At the strained cells' stresses (r²SCAN) level, AuCuAgY3Te6 (Cm) shows a longitudinal elastic constant supplied to AMSET of 58 GPa.
According to strained cells' stresses (r²SCAN+rVV10), BiNaTeSe (R-3m) has a longitudinal elastic constant supplied to AMSET of 66 GPa.
According to strained cells' stresses (r²SCAN+U), LiAg3Ni2O6 (C2/m) (temperature: 600, bands: hse06, carriers: electrons, doping: 19) has a longitudinal elastic constant supplied to AMSET of 213 GPa.
According to r2SCAN, HgS (Pnma) (temperature: 600, carriers: electrons, doping: 19) has a longitudinal elastic constant supplied to AMSET of 33 GPa.